amorphous Sb51Ge13S36 by r²SCAN with HSE06's shift (remark: a learned potential made the glass; this method failed a lab check: Tauc gap, between like materials) -> calculated Tauc optical gap 0.437 eV